Crystal & Symmetry & Case & Method & Remark & Result \\
\hline
non-crystalline Ga-Zn oxide of metal composition Ga:Zn = 5:1 & - & O atom (bonded to 3 Ga; 2.72 Å from the defect) at interstitial H (charge +1; as a hydroxyl; nearest metals Ga at 2.3 Å, Ga at 2.4 Å, Ga at 2.7 Å, Ga at 2.9 Å and Ga at 3.1 Å) & LAK on r2SCAN geometries & such values missed their lab check; a learned potential made the glass & ¹⁷O quadrupolar coupling constant C_Q 4.35 MHz \\
bare tetragonal SrTiO3(001), TiO2-ended & - & recoil ejection of Sr from the surface, Sr sitting 1.85 Å below the top atom, 12-fold coordinated to substrate O, kicked straight out along the normal, lateral cell area 1.21 nm², 0 K & DFT (r2SCAN) & on a coarse k-mesh that may miss the band edges & calculated Eg (slab, before recoil) 1.66 eV \\
hexagonal WC (tungsten carbide) & P-6m2, hexagonal & F at a vacancy trap on the C sublattice & DFT (r2SCAN) & not checked against measurements & log₁₀ cv for 50% F trapping at 100 °C (cv in vacancies per host atom) -61.9; log₁₀ cv for 50% F trapping at 400 °C (cv in vacancies per host atom) -34.7; log₁₀ cv for 50% F trapping at 800 °C (cv in vacancies per host atom) -22.2 \\
tantalum adatom on rhenium (0001) & - & - & transition-state theory on PBEsol & the same calculation in r2SCAN+rVV10 missed its lab check on barriers; the prefactor is assumed, and may be tenfold off & rate constant k_hop(25 °C) per path, easiest direction 5.5e+08 s⁻¹; rate constant k_hop(100 °C) per path, easiest direction 4.5e+09 s⁻¹; rate constant k_hop(250 °C) per path, easiest direction 5.3e+10 s⁻¹; rate constant k_hop(400 °C) per path, easiest direction 2.2e+11 s⁻¹ \\
Si substituting for Al at the coincidence interface of Al-terminated θ-CuAl2(001) with Ti(0001) & - & most stable site, one solute atom per 1.08 nm², matched at 3:15 surface cells, rotated by 15°, Ti strained by 0.1% and -3.6% & DFT (r2SCAN) & an idealized interface, with no sites tried inside the Ti; the partner has distorted; the host has moments that may be an artifact; the interface was relaxed in a higher electronic state & smallest Si-Cu spacing around the Si solute 2.40 Å; smallest Si-Ti spacing around the Si solute 2.51 Å; smallest Si-Al spacing around the Si solute 2.55 Å; Voronoi volume of the Si solute 14.8 Å³ \\
free-standing α-PbO2-type (Pbcn) TiO2(001) slab with 6 cation layers & - & orientation referred to a 4.5 Å × 5.5 Å × 4.9 Å cell, 2×1 periodic cell, after adsorption of 2 HF per 50 Å² on each face & one-shot HSE06 on r2SCAN+rVV10 orbitals and geometries & not checked against measurements; sensitive to the arrangement of H; the k-mesh can miss a band edge & ionisation potential averaged over the two faces 8.73 eV \\
non-crystalline Ga-Zn oxide of metal composition Ga:Zn = 1:2 & - & O atom (neighbours Zn at 1.87 Å (which has 4 O), Ga at 1.91 Å (3 O), Zn at 2.00 Å (4 O), Zn at 2.14 Å (5 O); 2.58 Å from the defect) at an O vacancy holding one H (charge -1; as H on metal; the missing O was bonded to 1 Ga and 3 Zn; nearest metals Zn at 1.7 Å, Ga at 1.9 Å, Zn at 1.9 Å, Zn at 2.0 Å and Zn at 3.5 Å) & DFT (r2SCAN) & not checked against measurements; a learned potential made the glass; it may ionize in a larger cell; metals trap two of the electrons, and in HSE06 such forms are almost never as stable as charge +1; without the cell's charged background, about 0.2 eV higher per unit of positive charge; with the core hole its sign may differ & O 1s binding energy shift in the initial-state approximation, relative to the O mean in the pristine film -0.32 eV; O 1s binding energy shift in the initial-state approximation, relative to the same atom without the defect -0.36 eV \\
near-interface Ga vacancy, Si3N4 on the polar faces of Al0.25Ga0.75N & - & 0.7 Å into the Al0.25Ga0.75N from interface 1, the metal face, (0001), of Al0.25Ga0.75N against Si3N4, at a site bonded to 4 N, Fermi level at the VBM of Al0.25Ga0.75N, against α-Ga & DFT (r2SCAN) & one site in one model; not checked against measurements & E_f (q = 0) 7.31 eV; E_f (q = -1) 8.51 eV; E_f (q = -2) 10.28 eV; E_f (q = -3) 12.60 eV \\